Computed values

HSE06 on r²SCAN geometries run on amorphous Ga-Zn mixed oxide with a molar Ga-to-Zn ratio of 5:1, O atom (bonded to 3 Ga at 1.86 to 1.96 Å) (the highest in coupling of 3 such), sample 8, generated by quenching, no defect introduced (remark: such values missed their lab check; a learned potential made the glass) finished: quadrupole coupling C_Q of ¹⁷O = 6.82 MHz
HSE06 on r²SCAN geometries run on amorphous In-Ga oxide (In:Ga = 1:1), O atom (bonded to 1 In and 2 Ga; 2.47 Å from the defect) at an O vacancy (charge +2; the missing O was bonded to 1 In and 3 Ga; nearest metals Ga at 2.2 Å, Ga at 2.3 Å, Ga at 2.3 Å, In at 2.7 Å and Ga at 3.0 Å) (remark: such values missed their lab check; a learned potential made the glass) finished: quadrupole coupling C_Q of ¹⁷O = 4.44 MHz